Relaxed structures from a DFT study of these cases:
- N on Si's site with added H near the interface of Si3N4 on Si(001)
- N on Si's site near the interface of Si3N4 on Si(001)

They can include metastable forms and reference structures, such as a clean host or a free molecule. Learned potentials proposed many of the starting structures, and made any amorphous part.

A periodic cell (H18N73Si162, charge -1), relaxed in r2SCAN:
253
Lattice="11.5491 0 0 0 11.5491 0 0.5542 0.4135 28.1478" pbc="T T T"
N 6.847 3.523 0.029
Si 6.567 8.943 0.034
N 11.395 5.031 0.091
N 6.565 10.63 0.126
H 0.086 5.999 0.266
N 4.027 3.946 0.455
N 4.158 0.227 0.565
Si 9.721 0.447 0.797
Si 9.735 8.455 0.947
Si 9.921 4.547 0.981
Si 2.47 3.469 1.137
Si 5.627 3.798 1.211
Si 2.55 11.522 1.23
Si 2.817 7.727 1.321
Si 5.645 11.411 1.406
Si 5.214 7.832 1.54
Si 9.972 2.358 2.22
Si 2.12 5.667 2.336
Si 9.774 6.384 2.37
Si 5.883 5.806 2.504
Si 9.643 10.186 2.474
Si 5.989 1.914 2.572
Si 2.169 9.638 2.574
Si 2.267 1.808 2.696
Si 5.719 9.675 2.926
Si 8.035 2.154 3.719
Si 0.185 6.05 3.702
Si 0.206 2.14 3.791
Si 7.877 6.044 3.762
Si 0.107 9.875 3.773
Si 3.961 5.769 3.877
Si 7.832 9.836 3.947
Si 4.144 1.925 4.05
Si 3.845 9.726 4.221
Si 0.191 4.101 5.112
Si 7.937 4.075 5.108
Si 0.176 7.914 5.15
Si 0.172 0.218 5.203
Si 7.9 0.261 5.221
Si 7.858 7.872 5.239
Si 4.047 3.927 5.288
Si 3.953 7.688 5.316
Si 4.008 0.117 5.49
Si 6.021 4.039 6.54
Si 9.834 4.044 6.514
Si 9.812 0.175 6.606
Si 2.075 4.024 6.566
Si 2.033 7.83 6.623
Si 5.936 7.814 6.597
Si 9.814 7.845 6.556
Si 2.025 0.194 6.699
Si 6.017 0.181 6.679
Si 9.813 2.146 7.93
Si 9.825 5.927 7.936
Si 9.812 9.758 7.949
Si 2.056 2.151 7.995
Si 5.976 2.163 7.951
Si 2.076 5.915 7.977
Si 5.977 5.913 7.976
Si 5.977 9.736 7.953
Si 2.084 9.753 7.981
Si 4.036 2.16 9.298
Si 7.883 2.166 9.305
Si 4.025 5.931 9.325
Si 7.91 5.918 9.321
Si 11.723 5.911 9.339
Si 4.045 9.749 9.305
Si 7.88 9.722 9.323
Si 11.726 9.733 9.345
Si 11.703 2.144 9.354
Si 7.829 0.186 10.546
Si 4.07 0.176 10.563
Si 11.742 0.162 10.619
Si 4.016 4.043 10.742
Si 4.047 7.832 10.725
Si 7.895 7.799 10.725
Si 11.748 7.801 10.734
Si 11.732 4.049 10.761
Si 7.88 4.052 10.757
Si 9.743 11.711 11.844
Si 2.177 0.177 11.908
Si 5.952 11.718 11.965
Si 5.929 4.074 12.131
Si 9.821 4.06 12.118
Si 2.125 7.813 12.12
Si 5.974 7.774 12.112
Si 9.823 7.793 12.093
Si 2.105 4.052 12.153
Si 9.771 9.844 13.23
Si 9.827 2.011 13.258
Si 2.187 9.85 13.304
Si 6.02 9.782 13.307
Si 2.151 2.023 13.36
Si 5.921 2.075 13.359
Si 2.181 5.939 13.633
Si 9.798 5.934 13.587
Si 5.867 5.924 13.668
Si 11.703 10.261 14.433
Si 11.73 1.59 14.56
Si 7.91 1.971 14.573
Si 4.133 9.647 14.644
Si 7.938 9.76 14.679
Si 4.038 2.119 14.793
Si 11.762 5.987 14.927
Si 7.847 5.85 14.982
Si 3.991 5.981 15.277
Si 3.991 11.628 15.894
Si 11.707 3.633 16.011
Si 11.771 8.374 15.986
Si 8.022 11.695 16.011
Si 7.908 3.702 16.112
Si 7.843 7.912 16.174
N 2.269 11.375 16.276
Si 3.99 3.729 16.587
Si 3.881 8.125 16.681
Si 2.071 9.695 16.916
Si 9.84 3.089 17.325
Si 1.003 0.383 17.407
Si 9.955 0.61 17.426
Si 9.813 8.381 17.356
H 9.599 9.872 17.376
Si 6.04 11.66 17.392
Si 6.019 8.532 17.58
Si 6.182 3.175 17.656
Si 1.759 3.312 17.711
N 3.347 7.344 18.266
H 0.647 7.629 18.326
N 6.171 10.147 18.256
N 1.289 10.475 18.276
N 6.282 1.513 18.469
N 1.329 1.723 18.469
N 9.849 4.005 18.886
N 1.357 4.551 18.907
N 5.996 7.373 18.896
N 6.697 4.27 18.964
H 6.932 10.161 18.951
Si 1.883 7.573 19.105
H 6.865 6.995 19.247
N 4.131 5.061 19.447
Si 4.496 6.764 19.413
Si 9.903 11.095 19.642
Si 8.269 4.025 19.678
Si 9.767 8.666 19.729
Si 11.372 4.303 19.761
Si 1.147 10.178 19.928
Si 0.693 1.406 20.127
N 11.041 9.786 20.063
Si 6.438 1.648 20.222
Si 5.434 4.25 20.212
Si 2.517 5.011 20.158
N 2.211 8.936 20.191
N 8.608 10.032 20.154
N 10.602 0.875 20.425
H 9.958 1.661 20.458
N 1.845 6.55 20.481
N 7.857 2.574 20.636
N 5.13 2.672 20.715
N 0.491 2.979 20.68
H 3.934 10.213 20.944
N 1.547 11.598 20.882
N 9.142 7.703 21.031
N 8.407 5.008 21.101
N 4.267 7.156 21.186
H 6.024 8.61 21.156
N 10.991 5.138 21.277
Si 2.692 7.812 21.365
N 6.02 0.549 21.536
Si 8.251 9.173 21.647
N 5.794 5.037 21.721
H 6.544 5.717 21.695
Si 9.577 6.134 21.706
N 3.009 4.491 21.772
N 6.54 9.181 21.825
N 3.972 10.46 21.935
Si 8.291 3.565 22.013
Si 11.25 3.548 22.058
Si 4.907 1.79 22.169
Si 4.294 5.709 22.203
Si 2.645 11.549 22.248
Si 5.678 10.583 22.323
N 3.184 1.639 22.361
N 9.8 2.824 22.419
H 11.472 8.799 22.428
Si 2.499 3.174 22.791
H 11.006 11.593 22.797
N 2.357 8.165 22.946
N 11.253 7.97 22.972
N 0.826 3.076 23.217
N 8.926 9.519 23.254
N 9.295 6.383 23.448
N 7.972 3.786 23.733
N 5.447 2.036 23.827
Si 1.096 7.465 23.805
Si 9.797 8.065 23.826
N 2.099 10.895 23.809
N 10.882 11.515 23.808
N 8.229 0.946 23.866
Si 9.115 2.416 23.923
N 4.211 5.99 23.91
N 1.363 5.832 24.045
N 6.05 10.838 24.028
H 4.415 7.926 24.214
Si 2.658 9.282 24.214
Si 9.221 11.071 24.178
N 3.095 3.572 24.335
Si 6.594 0.89 24.457
H 0.588 5.338 24.48
Si 8.382 5.301 24.496
N 4.276 8.839 24.641
Si 2.817 5.241 24.726
Si 11.992 2.769 24.833
Si 0.79 11.559 24.769
N 7.042 6.293 24.894
Si 5.483 5.658 25.011
N 10.29 2.509 25.089
Si 4.457 2.814 25.052
N 1.393 8.461 25.21
Si 5.532 9.768 25.278
N 1.289 1.505 25.532
N 10.107 8.393 25.541
N 5.227 4.155 25.784
N 11.947 4.119 25.882
N 8.814 10.834 25.86
N 9.106 4.867 26.03
N 11.899 10.716 26.136
N 6.582 1.015 26.202
Si 11.681 9.034 26.214
N 3.922 1.743 26.302
Si 10.318 3.725 26.259
N 6.982 8.834 26.282
Si 8.826 9.218 26.345
Si 6.768 7.073 26.447
N 2.803 5.36 26.472
N 4.742 10.578 26.524
N 5.183 6.536 26.567
Si 2.304 1.725 26.933
Si 5.033 0.64 26.99
H 4.008 10.055 26.983
Si 8.007 11.934 27.036
Si 1.412 4.592 27.147
Si 4.431 5.077 27.062
H 10.312 3.258 27.644
Si 8.575 5.073 27.691
N 7.785 6.575 27.695
Si 12.007 11.064 27.814
N 9.042 1.326 27.903
N 2.051 3.194 27.925
H 2.991 8.329 28.038
N 11.622 9.227 27.997
N 2.041 11.887 27.986
H 7.74 2.969 28.121
H 8.38 7.303 28.079
N 8.851 8.99 28.054

A periodic cell (H18N73Si162, charge -1), relaxed in r2SCAN:
253
Lattice="11.5491 0 0 0 11.5491 0 0.5542 0.4135 28.1478" pbc="T T T"
N 6.864 3.542 0.025
Si 6.565 8.958 0.031
N 11.402 5.045 0.109
N 6.557 10.645 0.12
H 0.106 6.009 0.292
N 4.038 3.948 0.461
N 4.156 0.229 0.572
Si 9.718 0.464 0.79
Si 9.729 8.479 0.948
Si 9.917 4.573 0.983
Si 2.483 3.467 1.146
Si 5.641 3.803 1.209
Si 2.548 11.521 1.234
Si 2.825 7.718 1.331
Si 5.646 11.415 1.409
Si 5.223 7.832 1.542
Si 9.971 2.369 2.216
Si 2.134 5.659 2.356
Si 9.776 6.398 2.382
Si 5.891 5.805 2.513
Si 9.647 10.199 2.48
Si 5.996 1.915 2.573
Si 2.174 9.63 2.578
Si 2.274 1.804 2.704
Si 5.725 9.673 2.928
Si 8.042 2.145 3.724
Si 0.19 6.04 3.712
Si 0.206 2.132 3.791
Si 7.882 6.036 3.779
Si 0.109 9.858 3.776
Si 3.978 5.756 3.9
Si 7.838 9.826 3.95
Si 4.153 1.913 4.058
Si 3.853 9.711 4.227
Si 0.193 4.086 5.12
Si 7.941 4.057 5.122
Si 0.177 0.201 5.198
Si 7.906 0.246 5.225
Si 0.177 7.9 5.163
Si 4.061 3.906 5.312
Si 3.964 7.677 5.338
Si 7.863 7.866 5.253
Si 4.017 0.1 5.496
Si 9.839 4.023 6.526
Si 9.82 0.146 6.605
Si 2.075 4 6.577
Si 6.037 3.999 6.573
Si 2.034 7.81 6.636
Si 5.95 7.803 6.624
Si 9.815 7.822 6.575
Si 2.026 0.17 6.696
Si 6.026 0.154 6.687
Si 9.828 2.112 7.926
Si 2.055 2.116 7.998
Si 5.996 2.108 7.989
Si 2.07 5.89 7.986
Si 5.997 5.888 7.988
Si 9.82 5.9 7.96
Si 2.082 9.735 7.99
Si 5.989 9.728 7.987
Si 9.818 9.736 7.965
Si 4.028 2.107 9.306
Si 7.928 2.097 9.329
Si 4.035 5.905 9.308
Si 4.038 9.735 9.319
Si 11.702 2.102 9.362
Si 7.911 5.873 9.367
Si 11.718 5.879 9.36
Si 7.899 9.702 9.359
Si 11.728 9.705 9.366
Si 4.037 11.69 10.613
Si 7.916 11.693 10.633
Si 11.735 11.679 10.648
Si 4.028 4.011 10.703
Si 4.043 7.802 10.708
Si 7.902 3.966 10.78
Si 11.727 4.001 10.767
Si 7.898 7.776 10.751
Si 11.737 7.772 10.757
Si 5.97 11.713 11.946
Si 9.825 11.626 12.002
Si 2.126 11.699 11.977
Si 2.135 4.022 12.103
Si 5.92 3.965 12.107
Si 2.137 7.778 12.113
Si 5.951 7.755 12.11
Si 9.813 7.759 12.132
Si 9.834 3.962 12.16
Si 2.102 9.787 13.333
Si 6.039 9.799 13.273
Si 9.877 1.947 13.393
Si 5.856 2.002 13.42
Si 2.166 2.053 13.369
Si 9.844 9.734 13.407
Si 5.903 5.83 13.569
Si 2.164 5.879 13.587
Si 9.794 5.868 13.574
Si 4.103 9.912 14.532
Si 7.869 1.939 14.586
Si 0.295 1.933 14.733
Si 7.899 9.714 14.713
Si 11.771 9.795 14.768
Si 3.948 2.025 14.915
Si 7.828 5.785 14.941
Si 11.752 5.893 14.916
Si 4.048 5.804 15.105
Si 4.204 8.094 15.902
Si 7.881 11.669 16.017
Si 7.868 3.679 16.113
Si 11.705 3.831 16.067
Si 7.823 7.823 16.158
Si 11.863 7.909 16.181
Si 0.498 11.645 16.243
Si 3.781 11.567 16.202
Si 3.923 3.722 16.624
N 2.151 11.168 16.889
H 9.682 9.773 17.076
Si 9.855 0.666 17.306
Si 9.828 3.135 17.299
Si 9.801 8.29 17.298
Si 2.406 8.537 17.252
Si 5.938 11.629 17.437
Si 5.942 8.46 17.455
Si 6.134 3.176 17.649
Si 1.657 3.337 17.777
N 2.172 10.162 17.983
N 6.063 10.053 18.212
N 1.161 1.85 18.417
N 6.24 1.503 18.48
N 2.813 7.374 18.478
H 6.369 6.527 18.708
N 5.699 7.294 18.716
N 9.796 4.005 18.882
N 6.623 4.311 18.943
H 11.615 7.305 18.885
H 6.83 10.027 18.897
N 1.282 4.654 18.957
Si 4.203 6.813 19.379
N 11.195 9.958 19.41
N 3.994 5.097 19.456
Si 1.406 7.398 19.484
Si 9.979 11.216 19.457
Si 9.891 8.761 19.597
Si 1.35 10.265 19.593
Si 8.214 4.071 19.663
Si 11.318 4.285 19.78
Si 0.71 1.465 19.999
N 8.797 10.103 20.108
Si 6.402 1.694 20.228
Si 5.345 4.301 20.193
Si 2.421 4.969 20.272
N 10.652 0.865 20.418
N 1.799 8.857 20.379
N 7.806 2.638 20.63
H 10.013 1.615 20.663
N 5.086 2.712 20.709
N 0.49 2.997 20.719
N 1.675 11.632 20.654
N 1.747 6.45 20.817
H 4.019 10.271 20.849
N 9.312 7.798 20.963
H 6.13 8.673 21.043
N 8.372 5.079 21.071
N 4.188 7.209 21.156
N 10.937 5.133 21.287
N 5.992 0.587 21.528
Si 2.628 7.841 21.459
H 6.496 5.799 21.594
Si 8.365 9.246 21.568
N 5.761 5.106 21.674
Si 9.578 6.189 21.662
N 6.635 9.256 21.71
N 3.046 4.438 21.821
N 3.986 10.427 21.859
Si 8.273 3.63 21.995
Si 11.233 3.561 22.077
Si 2.636 11.523 22.143
Si 4.87 1.816 22.166
Si 4.266 5.743 22.198
Si 5.699 10.594 22.282
N 3.156 1.614 22.371
N 9.766 2.84 22.398
H 11.573 8.823 22.469
Si 2.481 3.148 22.828
H 10.995 11.662 22.783
N 11.301 8.015 23.019
N 2.403 8.153 23.052
N 0.803 3.094 23.247
N 8.964 9.575 23.215
N 9.271 6.457 23.404
N 7.964 3.847 23.716
N 5.431 2.055 23.823
Si 9.814 8.118 23.806
N 2.079 10.89 23.75
N 10.881 11.575 23.797
N 8.214 0.978 23.858
Si 9.087 2.457 23.909
N 4.205 5.991 23.912
Si 1.114 7.474 23.875
N 6.051 10.843 23.998
N 1.354 5.835 24.088
H 4.411 7.95 24.23
Si 9.225 11.113 24.163
Si 2.661 9.307 24.265
Si 6.581 0.903 24.439
N 3.079 3.563 24.368
H 0.582 5.336 24.52
Si 8.379 5.367 24.47
Si 2.816 5.236 24.739
N 4.287 8.86 24.668
Si 0.797 11.577 24.743
Si 11.969 2.774 24.855
N 7.029 6.335 24.885
Si 5.481 5.672 25.01
N 10.258 2.545 25.083
Si 4.456 2.825 25.064
N 1.411 8.474 25.278
Si 5.547 9.793 25.274
N 1.285 1.514 25.538
N 10.1 8.421 25.534
N 5.232 4.168 25.786
N 8.81 10.858 25.845
N 11.934 4.116 25.917
N 9.107 4.932 26.008
N 11.896 10.739 26.119
N 6.574 1.023 26.189
Si 10.291 3.764 26.25
Si 11.672 9.059 26.224
N 3.922 1.757 26.317
N 6.982 8.86 26.281
Si 8.825 9.244 26.339
Si 6.758 7.098 26.444
N 2.806 5.359 26.488
N 4.743 10.599 26.515
N 5.181 6.547 26.571
Si 2.303 1.736 26.938
Si 8 0.401 27.026
Si 5.033 0.653 26.995
H 4.013 10.065 26.968
Si 4.436 5.085 27.067
Si 1.413 4.597 27.166
H 10.223 3.286 27.63
Si 8.577 5.108 27.679
N 7.772 6.602 27.697
Si 12 11.089 27.8
N 9.031 1.335 27.906
N 2.053 3.198 27.942
H 2.99 8.308 28.05
N 11.61 9.262 27.998
N 2.039 11.895 27.99
H 7.765 2.99 28.117
H 8.378 7.329 28.068
N 8.85 9.013 28.05

A periodic cell (H18N73Si162, charge -1), relaxed in r2SCAN:
253
Lattice="11.5491 0 0 0 11.5491 0 0.5542 0.4135 28.1478" pbc="T T T"
N 6.854 3.534 0.02
Si 6.553 8.951 0.027
N 11.395 5.031 0.085
N 6.544 10.64 0.106
H 0.104 5.994 0.267
N 4.033 3.943 0.446
N 4.154 0.232 0.56
Si 9.711 0.46 0.781
Si 9.722 8.472 0.944
Si 9.918 4.564 0.978
Si 2.478 3.463 1.135
Si 5.634 3.803 1.206
Si 2.546 11.523 1.227
Si 2.831 7.719 1.341
Si 5.644 11.419 1.401
Si 5.226 7.832 1.551
Si 9.973 2.367 2.217
Si 2.143 5.66 2.363
Si 9.783 6.393 2.38
Si 5.898 5.804 2.519
Si 9.651 10.198 2.474
Si 5.997 1.921 2.576
Si 2.185 9.638 2.58
Si 2.281 1.809 2.703
Si 5.735 9.682 2.927
Si 8.046 2.158 3.734
Si 0.201 6.051 3.715
Si 0.215 2.145 3.792
Si 7.892 6.043 3.788
Si 0.12 9.874 3.771
Si 3.989 5.764 3.913
Si 7.848 9.839 3.955
Si 4.161 1.93 4.068
Si 3.866 9.725 4.23
Si 0.214 4.1 5.128
Si 7.96 4.071 5.144
Si 0.193 0.215 5.199
Si 7.922 0.258 5.235
Si 0.198 7.92 5.159
Si 4.085 3.922 5.338
Si 3.984 7.694 5.349
Si 7.881 7.88 5.263
Si 4.034 0.113 5.503
Si 9.868 4.047 6.544
Si 9.844 0.166 6.611
Si 2.095 4.021 6.595
Si 6.064 4.023 6.614
Si 2.052 7.836 6.643
Si 5.97 7.825 6.644
Si 9.845 7.851 6.576
Si 2.043 0.189 6.701
Si 6.044 0.169 6.699
Si 9.863 2.129 7.937
Si 2.08 2.132 8.012
Si 6.027 2.115 8.015
Si 2.098 5.923 8.001
Si 6.032 5.927 8.031
Si 9.871 5.94 7.967
Si 2.104 9.76 8.002
Si 6.016 9.751 8.014
Si 9.852 9.76 7.977
Si 4.052 2.121 9.324
Si 7.973 2.107 9.346
Si 4.051 5.943 9.342
Si 4.056 9.768 9.34
Si 0.184 2.117 9.384
Si 0.211 5.921 9.394
Si 7.982 5.944 9.384
Si 0.211 9.739 9.391
Si 7.941 9.735 9.377
Si 4.062 0.164 10.652
Si 7.984 0.157 10.673
Si 4.048 4.03 10.713
Si 7.956 4.014 10.742
Si 4.064 7.85 10.746
Si 0.226 11.703 10.692
Si 0.22 4.024 10.778
Si 0.24 7.821 10.802
Si 7.976 7.843 10.809
Si 6.021 0.202 11.949
Si 5.985 4.041 12.048
Si 2.153 11.723 12.04
Si 2.161 4.007 12.138
Si 9.861 3.987 12.142
Si 5.994 7.817 12.114
Si 9.892 11.632 12.084
Si 2.171 7.847 12.191
Si 9.907 7.865 12.229
Si 5.932 2.101 13.339
Si 6.097 9.846 13.293
Si 9.91 1.994 13.413
Si 2.215 2.053 13.46
Si 5.918 5.879 13.535
Si 9.791 5.89 13.541
Si 2.206 9.858 13.468
Si 2.198 5.888 13.585
Si 10.036 9.822 13.629
Si 7.894 1.986 14.573
Si 4.22 10.074 14.625
Si 7.969 9.747 14.721
Si 11.839 1.882 14.798
Si 11.744 5.829 14.844
Si 4.112 2.041 14.862
Si 7.825 5.839 14.911
Si 4.079 5.851 15.095
Si 0.487 9.769 15.133
Si 4.205 8.155 15.877
Si 7.893 11.703 15.993
Si 7.813 3.748 16.076
Si 11.638 3.821 16.053
Si 7.793 7.855 16.148
Si 11.824 7.705 16.203
Si 3.943 11.749 16.266
Si 3.965 3.721 16.566
N 0.958 10.637 16.704
Si 0.333 0.705 16.91
H 9.769 9.746 17.067
Si 2.342 8.417 17.181
Si 9.718 3.207 17.299
Si 9.774 8.258 17.294
Si 9.594 0.769 17.449
Si 6.005 11.676 17.358
Si 5.915 8.505 17.451
Si 6.125 3.191 17.646
Si 1.678 3.343 17.674
N 1.647 9.94 17.821
N 1.024 1.704 18.244
N 6.068 10.1 18.172
N 6.266 1.537 18.453
N 2.818 7.375 18.473
H 6.399 6.603 18.744
N 5.696 7.337 18.725
H 11.608 7.264 18.844
N 9.765 4.068 18.873
N 6.62 4.328 18.944
N 1.299 4.553 18.937
H 6.808 10.062 18.885
N 3.999 5.096 19.432
Si 4.208 6.815 19.363
Si 1.392 7.383 19.448
N 11.019 9.944 19.525
Si 9.795 11.188 19.518
Si 9.754 8.725 19.607
Si 1.167 10.164 19.555
Si 8.192 4.081 19.675
Si 11.296 4.274 19.748
Si 0.597 1.372 19.964
N 8.63 10.047 20.134
Si 6.396 1.683 20.197
Si 5.341 4.294 20.181
Si 2.435 4.951 20.235
N 10.548 0.838 20.431
N 1.756 8.834 20.36
H 9.939 1.622 20.647
N 7.796 2.629 20.625
N 0.439 2.924 20.628
N 1.607 11.582 20.56
N 5.079 2.7 20.687
N 1.727 6.418 20.771
H 3.999 10.259 20.797
N 9.242 7.754 20.982
N 8.359 5.058 21.099
N 4.159 7.195 21.142
H 6.047 8.611 21.093
N 10.937 5.087 21.268
Si 2.593 7.813 21.436
N 5.969 0.557 21.492
H 6.487 5.78 21.601
Si 8.276 9.183 21.607
N 5.742 5.096 21.667
Si 9.571 6.154 21.676
N 3.031 4.415 21.79
N 6.551 9.184 21.77
N 3.942 10.411 21.807
Si 11.222 3.501 22.027
Si 8.259 3.6 22
Si 4.85 1.787 22.129
Si 2.59 11.494 22.081
Si 4.247 5.732 22.183
N 3.126 1.584 22.307
Si 5.652 10.572 22.268
N 9.754 2.811 22.391
H 11.537 8.806 22.461
Si 2.474 3.12 22.794
H 10.961 11.62 22.771
N 11.272 7.988 22.999
N 2.374 8.128 23.026
N 0.794 3.048 23.197
N 8.921 9.534 23.227
N 9.278 6.415 23.418
N 7.955 3.81 23.72
N 2.041 10.869 23.698
N 8.195 0.951 23.843
N 5.404 2.032 23.791
Si 9.795 8.086 23.81
N 10.852 11.539 23.784
Si 9.079 2.423 23.904
N 4.187 5.976 23.895
Si 1.089 7.451 23.857
N 6.013 10.834 23.981
N 1.337 5.812 24.062
H 4.383 7.938 24.218
Si 2.632 9.291 24.232
Si 9.197 11.083 24.157
N 3.062 3.54 24.336
Si 6.558 0.888 24.42
H 0.565 5.311 24.49
Si 8.371 5.33 24.474
N 4.258 8.854 24.643
Si 2.8 5.214 24.717
Si 0.777 11.557 24.72
Si 11.967 2.754 24.822
N 7.022 6.308 24.873
Si 4.44 2.806 25.039
Si 5.468 5.656 24.991
N 10.259 2.517 25.068
N 1.388 8.459 25.252
Si 5.521 9.78 25.26
N 1.281 1.494 25.509
N 10.088 8.405 25.531
N 5.216 4.15 25.76
N 8.796 10.842 25.841
N 11.933 4.094 25.887
N 9.102 4.896 26.007
N 11.896 10.725 26.105
N 6.562 1.012 26.169
Si 10.293 3.733 26.241
Si 11.659 9.046 26.215
N 3.912 1.742 26.296
N 6.966 8.843 26.27
Si 8.809 9.228 26.335
Si 6.749 7.08 26.429
N 2.796 5.338 26.463
N 5.169 6.53 26.549
N 4.728 10.586 26.507
Si 2.293 1.721 26.921
Si 5.024 0.642 26.983
Si 4.427 5.068 27.048
H 4.001 10.054 26.967
Si 7.989 11.942 27.014
Si 1.405 4.578 27.146
H 10.25 3.269 27.625
Si 8.574 5.092 27.676
N 7.769 6.586 27.678
Si 11.993 11.081 27.788
N 9.022 1.327 27.893
N 2.047 3.185 27.927
N 8.838 9.003 28.047
N 11.599 9.255 27.987
N 2.033 11.886 27.981
H 7.752 2.98 28.117
H 8.361 7.318 28.063
H 2.996 8.306 28.058
